## gas-phase dissociation HfCp2Me⁻ → HfCp2⁻ + CH3
ωB97M-V//ωB97X-D3(BJ) results
remark: not checked against measurements; more diffuse functions might bind the anion more
fragmentation energy at 0 K: 3.30 eV

## NiAl (110), bare, reaction aniline → C6H6N* + H* (by C-H scission), 0.92 nm² periodic slab, gas held at 10 Pa
transition-state theory on optB88-vdW//r2SCAN+rVV10 results
remark: r2SCAN+rVV10 missed its lab check on sticking probabilities; with estimated vibrations
log10(k/s⁻¹) from the adsorbed state at 250 °C: 0.9

## polar Pca2₁ phase of HfO$_2$ with 6.25 cat.% Ca and compensating vacancies on 3.12% of O sites, biaxially strained (0%) (001) film, one Hf$_{30}$Ca$_2$O$_{62}$ special quasi-random supercell, monodomain state, direction 1 the long axis and direction 3 the polar axis, with P measured from fluorite
DFT (r2SCAN) results
remark: not checked against measurements
stiffness matrix element C44: 88 GPa
stiffness matrix element C55: 77 GPa
stiffness matrix element C66: 111 GPa

## substitutional H on an O site (H_O) in amorphous InGaZnO$_4$ quenched at 3 K/ps, defect charge 0, H bridging Ga and In at 1.68 and 1.94 Å respectively, H to nearest O 2.69 Å
DFT (r2SCAN) results
remark: a learned potential made the glass
net atomic charge of H from Bader analysis: -0.45 e

## ZrO$_2$ in the polar orthorhombic Pca2_1 structure with Gd replacing 6.25% and Si replacing 3.12% of the cations, charge-balanced by vacancies on 1.56% of the O sites, zero stress, one Zr$_{29}$Gd$_2$SiO$_{63}$ special quasirandom structure (SQS)
r2SCAN+rVV10 results
effective number of nearest neighbors of Gd: 6.7
mean interatomic distance from Gd to its bonded neighbors: 2.297 Å
effective number of nearest neighbors of Zr: 6.5
mean interatomic distance from Zr to its bonded neighbors: 2.139 Å
effective number of nearest neighbors of Si: 4.0
mean interatomic distance from Si to its bonded neighbors: 1.679 Å

## O-deficient, La-doped monoclinic Hf$_{0.5}$Zr$_{0.5}$O$_2$ (P21/c), 6.25% of cation sites holding La and 1.56% of O sites empty for charge neutrality, in-plane cell vectors of the polar phase's (001) plane scaled by -1% biaxial strain, own orientation of lowest energy, one special quasi-random Hf$_{15}$Zr$_{15}$La$_2$O$_{63}$ cell
DFT (PBEsol) results
remark: not checked against measurements
ε$_r$^S (static, mean): 19.6
static permittivity normal to the film at fixed strain, with its long axis along the film's normal and its twofold axis in the film's plane: 16.8
mean electronic dielectric constant: 5.15
smallest eigenvalue of the static ε$_r$ tensor at zero strain change: 16.5
intermediate principal low-frequency dielectric constant at constant strain, ionic plus electronic: 20.7
largest principal static dielectric constant at fixed strain: 21.6

## transition state of the gas-phase silylation CoCp2 + SiH4 → Co(SiH3)Cp + CpH, quartet path
ωB97X-D3(BJ) results
length of the Co-C bond being cleaved: 2.24 Å
Co-C Mayer bond order (breaking bond): 0.96
length of the H-Si bond being cleaved: 1.97 Å
H-Si Mayer bond order (breaking bond): 0.32
Co···Si separation in the nascent bond: 2.45 Å
Mayer's bond order for the nascent cobalt-silicon bond: 0.64

## amorphous In-Ga mixed oxide with a molar In-to-Ga ratio of 3:1, O atom (bonded to 1 In and 2 Ga; to 2 In and 2 Ga without the defect; 2.94 Å from the defect) at an O vacancy (charge +2; the missing O was bonded to 2 In and 1 Ga; nearest metals In at 2.5 Å, In at 2.6 Å, Ga at 2.9 Å, Ga at 3.1 Å and In at 3.5 Å)
HSE06 on r2SCAN geometries results
remark: such values missed their lab check; a learned potential made the glass
oxygen-17 quadrupolar coupling C_Q: 5.78 MHz

## bare Ir(111) slab, Ru atom (bonded to 6 C, and to 3 Ir of the surface) of intact adsorbed RuCp2, adsorbed at an areal density of 0.98/nm²
r2SCAN ΔSCF on r2SCAN+rVV10 geometries results
remark: its lab check passed, but had no case like this; partly dissociated, with a bond stretched by over 18%; its calibration, in a metal, may not carry over; at best metastable, as a reacted form is lower; less sure for a transition metal in a compound
E$_B$(Ru 3d5/2) (E$_F$ = 0, calibrated to one experimental line): 279.78 eV

## gas-phase dissociative electron attachment e⁻ + SnH3(NEt2) → SnH2(NEt2) + H⁻
ωB97M-V//ωB97X-D3(BJ) results
remark: not checked against measurements
thermochemical reaction threshold ΔE(0 K): 2.26 eV

## low quartz (silica), C$_{\mathrm{Si}}$–H$_{\mathrm{i}}$, charge -1, atom: C with 1 H at 1.09 Å and 3 O at 1.40 to 1.41 Å, part of the defect
DFT (r2SCAN) results
ground-state q$_{Bader}$(C): 1.48 e

## free-standing ($\bar{1}$11) slab of monoclinic (P21/c) ZrO$_2$ with 5 cation layers, surface cell: 2 × 1, adsorbates: none
r2SCAN+rVV10 results
remark: not checked against measurements
average surface M–O_2c bond length: 1.98 Å
average Bader charge on surface O atoms bonded to 2 cations: -1.21 e
average surface M–O_3c bond length: 2.15 Å
average Bader charge on surface O atoms bonded to 3 cations: -1.34 e
average surface M–O_4c bond length: 2.20 Å
average Bader charge on surface O atoms bonded to 4 cations: -1.37 e

## free pair of neutral tellurium and xenon atoms, energies in the center-of-mass system, classical scattering by the repulsive branch of the lowest state identified
scalar-relativistic LDA results
remark: not checked against measurements
MTCS at 100 eV: 6.26 Å²
MTCS at 300 eV: 3.90 Å²
MTCS at 1000 eV: 2.16 Å²
MTCS at 3000 eV: 1.14 Å²

## the reaction cyclo[C(CHCH3)CHCHCHCHCH]* + O* → cyclo[C(CHCH2)CHCHCHCHCH]* + OH* on Mo(321)
harmonic transition-state theory on RPBE//rev-vdW-DF2 results
log10 of the forward rate coefficient in s⁻¹ per surface site at 200 °C, for unit coverages of the reactants: -0.1
log10 of the forward rate coefficient in s⁻¹ per surface site at 300 °C, for unit coverages of the reactants: 2.0
log10 of the forward rate coefficient in s⁻¹ per surface site at 400 °C, for unit coverages of the reactants: 3.6
log10 k$_b$ (s⁻¹ per site, unit coverages) at 300 °C: 5.2

## amorphous Si$_2$N$_2$O with surface coverages of 1.7 nm⁻² for NH$_2$, 3.4 nm⁻² for OH and 3.4 nm⁻² for NH, reaction PH2(tBu) → C4H10P* + H* (by P-H scission, with the H going to the surface's N or O, opening one of the surface's Si-N bonds; PH2(tBu) = (tert-butyl)phosphine), lateral cell area: 1.18 nm²
ωB97M-V//r2SCAN+rVV10 results
remark: r2SCAN+rVV10 missed its lab check on barriers; its edge-sharing tetrahedra may be unusually reactive; one patch of a glass that a learned potential made; the slab has a lower form
activation barrier relative to the adsorbed state: 1.96 eV
saddle-point energy relative to the isolated reactants: 1.38 eV

## Si-doped InGaZnO$_4$ (R3m, 6.25% of Zn sites, 7.7×10²⁰ cm⁻³), Ga and Zn ordered into separate layers, periodic C$_{1h}$ impurity centers in the neutral charge state, lattice vectors from r2SCAN before doping, SOC off
LAK on r2SCAN geometries results
remark: not checked against measurements
Fermi level position with respect to the conduction band edge (E$_F$ − E$_c$): 1.379 eV

## gaseous OsOCl, name: chlorooxoosmium
ωB97M-V without VV10//ωB97X-D3(BJ) results
permanent dipole moment: 1.08 D

## gas-phase abstraction Co(tmeda)Cl2 + SiH3 → Co(tmeda)Cl + SiH3Cl, tmeda: tetramethylethylenediamine
transition-state theory with Eckart tunneling on r2SCAN-D4//ωB97X-D3(BJ) results
remark: not checked against measurements; in ωB97M-V at 300 °C it's limited by collisions, so only an upper bound; overstated, as the saddle lies below the reactants
base-10 logarithm of the limiting high-pressure rate constant k$_∞$ in cm³ molecule⁻¹ s⁻¹ at 100 °C: -9.4
base-10 logarithm of the limiting high-pressure rate constant k$_∞$ in cm³ molecule⁻¹ s⁻¹ at 200 °C: -9.3
base-10 logarithm of the limiting high-pressure rate constant k$_∞$ in cm³ molecule⁻¹ s⁻¹ at 300 °C: -9.3
base-10 logarithm of the limiting high-pressure rate constant k$_∞$ in cm³ molecule⁻¹ s⁻¹ at 400 °C: -9.3

## cleavage of adsorbed SiClI$_2$ into adsorbed SiClI and one I adatom on the Si-terminated (021) face of TiSi$_2$ in the C49 structure (lattice constants ordered a < c < b)
harmonic transition-state theory on RPBE//rev-vdW-DF2 results
remark: the surface itself rearranges; an adsorbate has partly split; the barrier may be far too high, as the path may not begin at the reactant's lowest pose
log10(k$_1$/s⁻¹), forward step, T = 200 °C: 12.0
log10(k$_1$/s⁻¹), forward step, T = 300 °C: 12.2
log10(k$_1$/s⁻¹), forward step, T = 400 °C: 12.4

## exchange reaction Al(CH$_3$)$_2$Cl(g) + Si$_2$H$_6$(g) → AlH(CH$_3$)$_2$(g) + SiH$_3$SiH$_2$Cl(g)
PW6B95-D3(BJ)//ωB97X-D3(BJ) results
remark: not checked against measurements
298 K reaction enthalpy: 87.1 kJ mol⁻¹

## cubic purple plague (AuAl$_2$) [Fm$\bar{3}$m, no. 225], V_Au–H complex, H coordinated by 4 Al
RPBE on rescaled r2SCAN geometries results
remark: not checked against measurements
binding energy of interstitial hydrogen to the vacancy excluding ZPE (positive for attraction): 0.86 eV
H–vacancy binding energy (relative to interstitial H, positive for attraction, with r2SCAN ZPE correction): 0.95 eV

## w-AlN:Y with Y at 8.33% of cation sites, (0001) film, in-plane biaxial strain +3%, a single quasi-random Al$_{44}$Y$_4$N$_{48}$ configuration
DFT (r2SCAN) results
remark: not checked against measurements
static k value perpendicular to the c-axis at fixed strain: 9.11
ε$_{33}$^S (static): 11.05

## hydroxylated bixbyite In2O3(111), with 3.4 bridging OH per nm², after adsorbing 4.5 HF per nm², 1.78 nm² cell
HSE06//r2SCAN+rVV10 results
remark: a rebuilt layer, which a real surface needn't reach
vacuum level offset between the modified and unmodified surfaces (modified minus unmodified), referenced to the bulk-like region of the slab: 1.30 eV

## BMe3 adsorbed on Ru(0001), with a full layer of H in fcc hollows, not dissociated, surface concentration 0.99E14 cm-2
r2SCAN+rVV10 results
remark: not checked against measurements
ΔE$_{ads}$ (negative means binding): -0.43 eV